* Al10MoW (space group P312), Ge_Al center (site 5 of 5), 1/40 substitution: PBE density of states within about 0.4 eV of the Fermi level 0.209 states/eV per atom
* CdLi2Pd (space group Fm-3m), neutral Va_Pd center, 32-site supercell: PW91 density of states within about 0.4 eV of the Fermi level 0.335 states/eV per atom
* Cu3Ni3Sb2 (space group P-4m2), Si_Sb center (next to 4 Cu and 8 Ni), 25% Si substitution: r²SCAN+SOC density of states within about 0.4 eV of the Fermi level 0.512 states/eV per atom
* CGe7 (space group P-43m): PBE density of states within about 0.4 eV of the Fermi level 0.124 states/eV per atom
* Pt3S2Se4 (space group P3m1), neutral S vacancy (site 2 of 2), 36-atom cell: optB88-vdW density of states within about 0.4 eV of the Fermi level 0.268 states/eV per atom
* CoAl (space group P4/mmm), under -0.5% of biaxial strain in the (001) plane: PBE (remark: doubtful) density of states within about 0.4 eV of the Fermi level 0.444 states/eV per atom
* As2Mo (space group I4/mmm), neutral Va_As center, 27-site supercell: LDA density of states within about 0.4 eV of the Fermi level 0.580 states/eV per atom
* Ag3Ni (space group Pm-3m): rSCAN (remark: doubtful) density of states within about 0.4 eV of the Fermi level 0.564 states/eV per atom
* Al5Ba5Pb (space group P-6m2), neutral Va_Ba center (14-fold site), 33-site supercell: PBE density of states within about 0.4 eV of the Fermi level 0.527 states/eV per atom
* As2FeMo (space group Pmn21), W_Mo center, 25% W substitution: PBEsol density of states within about 0.4 eV of the Fermi level 0.715 states/eV per atom, spin polarisation near the Fermi level -45.15 %, net spin moment of the cell 8.024 μB, largest spin moment on one atom 1.947 μB
* GeIn2Te4, I substituting for Te (3-fold site) in a sheet, 1 in 16: PBEsol density of states within about 0.4 eV of the Fermi level 0.251 states/eV per atom
* GePt8Si7 (space group Pm): PBEsol density of states within about 0.4 eV of the Fermi level 0.250 states/eV per atom
* beta-tin Si, In_Si center, 6.25% In substitution: r²SCAN+rVV10 (remark: doubtful: it relaxed to a cell whose proportions differ from the given one's by over 8%) density of states within about 0.4 eV of the Fermi level 0.253 states/eV per atom
* Al2Hf3N2Zr3 (space group Amm2): PBEsol density of states within about 0.4 eV of the Fermi level 0.541 states/eV per atom
* Mn3P2 (space group C2/m), neutral Mn vacancy (11-fold site), 30-atom cell: LDA density of states within about 0.4 eV of the Fermi level 0.974 states/eV per atom, spin polarisation near the Fermi level -9.42 %, net spin moment of the cell 22.77 μB, largest spin moment on one atom 2.408 μB
* BaSc4Si3 (space group P4/mmm), Mn substituting for Sc, 6.25% Mn: PBE density of states within about 0.4 eV of the Fermi level 0.786 states/eV per atom, spin polarisation near the Fermi level -1.51 %, net spin moment of the cell 2.712 μB, largest spin moment on one atom 3.644 μB